Calculated properties

cubic rhodium metal in Fm-3m, cubic, Al_Rh-O_i pair, 108-site supercell, pair separation 4.18 Å, 1 common host neighbor, O coordinated by 4 Rh by PBEsol on rescaled r2SCAN geometries (remark: not checked against measurements; the interaction reaches far, so further shells and periodic images may matter) → pair binding energy (positive when binding is favorable) 0.098 eV
[Zn(C<sub>2</sub>H<sub>8</sub>N<sub>2</sub>)<sub>2</sub>(H<sub>2</sub>O)<sub>2</sub>]2+ cation in aqueous media, octahedral, singlet, ligand bound by 4 amine N; ligand, in any protonation state: ethylenediamine by ωB97M-V/SMD//B3LYP-D4 with no outer waters → ε<sub>HOMO</sub> -9.863 eV, LUMO eigenvalue (state may have diffuse character) 0.597 eV, gas-to-solution transfer energy (continuum solvent model) -780.4 kJ/mol, dipole moment about the center of mass 2.47 D
dissociation of SiH<sub>4</sub>* into SiH<sub>3</sub>* and H* on the Si-terminated TiSi(210) surface (lattice parameters b < c < a) by rev-vdW-DF2 (remark: not checked against measurements) → ΔE<sub>r</sub> (each adsorbed species calculated separately) -0.07 eV
hexagonal vanadium disilicide in P6<sub>2</sub>22, hexagonal, Al at the Si position (Al<sub>Si</sub>) by r2SCAN meta-GGA (remark: not checked against measurements) → E<sub>f</sub> − E<sub>f</sub>,min for Al sites, V-rich limit bounded by zero native defect formation energy 0.00 eV, E<sub>f</sub> − E<sub>f</sub>,min for Al sites, Si-rich limit bounded by zero native defect formation energy 1.54 eV, formation energy relative to the most stable Al site, at the midpoint of the chemical potential range 0.00 eV
wurtzite Al<sub>0.67</sub>Sc<sub>0.33</sub>N with substitutional Mg on 18.8% of cations, charge-compensated by N vacancies on 6.25% of the N sublattice, fully relaxed, single Al<sub>23</sub>Sc<sub>16</sub>Mg<sub>9</sub>N<sub>45</sub> SQS, single domain by HSE06 hybrid DFT (remark: the same calculation in r2SCAN+rVV10 missed its lab check) → d33 piezoelectric coefficient 67.1 pm/V, d31 piezoelectric coefficient -20.2 pm/V, d15 piezoelectric coefficient -1.9 pm/V, clamped-film piezoelectric coefficient d33,f along c 29.51 pm/V
the reaction cyclo[C(CCH3)CHCHCHCH]* → cyclo[C(CCH3)CCHCHCH]* + H* on Si-terminated CoSi2(111) by rev-vdW-DF2 (remark: not checked against measurements) → ΔE<sub>r</sub> (each adsorbed species calculated separately) -0.10 eV
Al-substituted polar orthorhombic HfO<sub>2</sub> with Al on 6.25% of cation sites and 1.56% of the O sites vacant to compensate it, Hf<sub>30</sub>Al<sub>2</sub>O<sub>63</sub> SQS supercell, one configuration, matched to the polar phase's (111) plane at -1% biaxial strain, own lowest-energy orientation by r2SCAN+rVV10 → volume per cation 32.48 Å³, in-plane film stress, averaged over the two in-plane directions (tensile > 0) -3.8 GPa
wurtzite-type ZnO with beryllium substituted on 8.33% of the cation sites, (0001) film, -3% biaxial strain, one Zn<sub>44</sub>Be<sub>4</sub>O<sub>48</sub> SQS by r2SCAN meta-GGA (remark: not checked against measurements) → electromechanical coupling coefficient k_t² 3.2 %
glassy InGaZnO<sub>4</sub>, Zn atom (with a share of the trapped electrons; neighbours O at 1.94, 2.02 and 2.11 Å; nearest metal Ga at 2.58 Å; 1.56 Å from the defect) at an O vacancy holding one H (charge -1; as H on metal; the missing O was bonded to 1 In and 2 Ga; nearest metals Ga at 1.5 Å, Zn at 1.6 Å, Zn at 2.3 Å, Ga at 2.5 Å and Ga at 3.0 Å) by LAK ΔSCF on r2SCAN geometries (remark: not checked against measurements; a learned potential made the glass; metals trap two of the electrons, and in HSE06 such forms are almost never as stable as charge +1; without the cell's charged background, about 0.2 eV higher per unit of positive charge) → Zn 2p core-level shift (CLS) from the mean Zn binding energy in the pristine film -0.20 eV
N on O's site in amorphous In-Ga oxide (In:Ga = 1:1), at an O site originally bonded to Ga at 1.84 Å, Ga at 1.85 Å, In at 2.18 Å by HISS (remark: a learned potential made the glass; not checked against measurements, and a related check on crystals missed; one site in one model) → energy of the oxygen vacancy filling reaction with half a molecule of N<sub>2</sub> (defect charge 0 unfilled and -1 filled, Fermi level at the conduction band minimum, negative if favoured) -0.98 eV, energy of the oxygen vacancy filling reaction with half a molecule of N<sub>2</sub> (defect charge +2 unfilled and -1 filled, Fermi level at the conduction band minimum, negative if favoured) -2.45 eV
gas-phase ion-pair formation e⁻ + GeMeCl2 → GeMeCl⁺ + Cl⁻ + e⁻ by ωB97M-V//ωB97X-D3(BJ) (remark: not checked against measurements) → thermodynamic threshold (T = 0 K) 7.77 eV
clean W(110) surface, reaction Ru(tmm)(CO)3 → C7H5O3Ru* + H* (by C-H scission; Ru(tmm)(CO)3 = tricarbonyl(trimethylenemethane)ruthenium) at a full inhibitor layer of butanethiol (bound by BuSH → C4H9* + S* + ½ H2; 2.7 per nm²), 1.48 nm² surface unit cell by rev-vdW-DF2//r2SCAN+rVV10 (remark: not checked against measurements; the inhibitors move aside, over an unknown barrier) → E(adsorbed products) − E(separated reactants) -0.11 eV
layered hexagonal AlN (layers constrained to be planar) with 8.33% of the cations replaced by In atoms that fill adjacent basal planes one after another, fully relaxed Al<sub>44</sub>In<sub>4</sub>N<sub>48</sub> supercell by DFT-LDA (remark: the same calculation in HSE06 missed its lab check) → calculated VBM–CBM gap (counting any defect levels) 2.92 eV
(Ba, Ta)-codoped t-ZrO<sub>2</sub> (P42/nmc) with dopants on 3.12% and 6.25% of cation sites, respectively, fully relaxed Zr<sub>29</sub>Ta<sub>2</sub>BaO<sub>64</sub> supercell, one special quasi-random structure by r2SCAN meta-GGA (remark: not checked against measurements; the tetragonal cell is distorted, and is tetragonal only on average) → direction-averaged optical permittivity 5.01
amorphous SiO<sub>2</sub> surface bearing 4.1 OH groups per nm², reaction OH* + phenol → OPh* + H2O, 1.45 nm² surface unit cell by HSE06-D3(BJ)//r2SCAN+rVV10 (remark: r2SCAN+rVV10 missed its lab check on barriers; one patch of a glass that a learned potential made; the slab has a lower form) → transition-state level, with the zero of energy at the separated reactants 0.35 eV
GaAl7N8 in Cm, Pt on Al's site, an ordered alloy, on the 2a site with 4 N neighbours at a mean 1.90 Å by DD-RSH-CAM → nearest-neighbour Pt–N distance, charge state 0 2.09 angstrom, displacement of Pt from the lattice site in charge state 0 0.03 angstrom, nearest-neighbour Pt–N distance, charge state -1 2.13 angstrom, displacement of Pt from the lattice site in charge state -1 0.24 angstrom, nearest-neighbour Pt–N distance, charge state -2 2.11 angstrom, displacement of Pt from the lattice site in charge state -2 0.41 angstrom
amorphous Al<sub>2</sub>O<sub>3</sub> surface bearing 7.2 OH groups per nm², reaction MoCl5 → MoCl4* + Cl* at a full inhibitor layer of butanoic acid (bound by nPrCOOH + OH* → C4H7O2* + H2O; 4.5 per nm²), cell footprint 1.11 nm², gas pressure set to 10 Pa by transition-state theory on rev-vdW-DF2//r2SCAN+rVV10 (remark: not checked against measurements; from a constrained structure, not a true saddle; one patch of a glass that a learned potential made; the slab has a lower form; with estimated vibrations) → common logarithm of the forward reaction rate coefficient (per second, from the adsorbed state) at 400 °C -14.3
Ta adatom on a free-standing 1T-PtSe<sub>2</sub> monolayer with a nearest-neighbour Se divacancy across the layer, one vacancy in the top and one in the bottom face by r2SCAN+rVV10 (remark: this method missed its lab check; may not be converged; a lower state that displaces an atom of the sheet isn't counted) → binding energy at the most stable site, relative to the free atom (positive = bound) 8.38 eV, energy of the Ta atom at its global minimum site, bulk Ta as reference -0.07 eV
the gas-phase dissociation AuF3⁺ → AuF2 + F⁺ by ωB97M-V//ωB97X-D3(BJ) (remark: not checked against measurements) → dissociation energy (T = 0 K) 6.45 eV
zinc-blende indium(III) phosphide in F-43m, cubic, P-on-In antisite defect (P<sub>In</sub>), lowest-energy structure taken separately for each charge by HSE06 hybrid DFT → change in defect formation energy at -1.5% volumetric strain under hydrostatic deformation, charge state 0 -82 meV, change in defect formation energy at +1.5% volumetric strain under hydrostatic deformation, charge state 0 72 meV, E<sub>f</sub>(ε) − E<sub>f</sub>(0) for charge state q = 0, biaxial strain ε = -2% in the (001) plane, most favorable orientation -112 meV, E<sub>f</sub>(ε) − E<sub>f</sub>(0) for charge state q = 0, biaxial strain ε = +2% in the (001) plane, most favorable orientation 80 meV, strain-induced shift in formation energy for the lowest-energy defect orientation, uniaxial stress along [110], -1% strain, q = 0 -57 meV, strain-induced shift in formation energy for the lowest-energy defect orientation, uniaxial stress along [110], +1% strain, q = 0 -11 meV
the gas-phase dissociation HfH(NMe2)⁻ → HfH⁻ + NMe2 by ωB97M-V//ωB97X-D3(BJ) (remark: not checked against measurements) → dissociation energy (T = 0 K) 3.94 eV
Cl–Mn pair (neutral atoms, isolated), b = 0 trajectory on the lowest electronic state found, as a function of relative translational energy by scalar-relativistic CCSD(T) (remark: not checked against measurements; less sure, as one determinant describes the pair poorly) → distance of closest approach at 1 eV 1.658 angstrom, distance of closest approach at 3 eV 1.575 angstrom, distance of closest approach at 10 eV 1.403 angstrom
diamond cubic silicon in Fd-3m, cubic, complex of a substitutional Sn dopant and a N interstitial defect (Sn<sub>Si</sub>–N<sub>i</sub>), lowest-energy structure taken separately for each charge by DD-r2SCAN → defect relaxation volume for q = 0 16.4 Å³, minimum dE_f/dε over defect orientations for biaxial tensile strain in the (001) plane, charge state 0 -217 meV/%, maximum dE_f/dε over defect orientations for biaxial tensile strain in the (001) plane, charge state 0 50 meV/%, rate of change of the formation energy with uniaxial-stress tensile strain along [110], q = 0, lowest value over orientations -109 meV/%, strain derivative of the defect formation energy for uniaxial stress along [110] (tensile strain positive), charge state 0, maximum over defect orientations 90 meV/%
transfer of one hydrogen atom from adsorbed Mo(OH)Cl<sub>4</sub> to the Mo/N-terminated β-Mo<sub>2</sub>N(001) surface to leave adsorbed MoOCl<sub>4</sub> by RPBE//rev-vdW-DF2 (remark: this method puts whole depositions too far uphill) → ΔE<sub>r</sub> (each adsorbed species calculated separately) -0.38 eV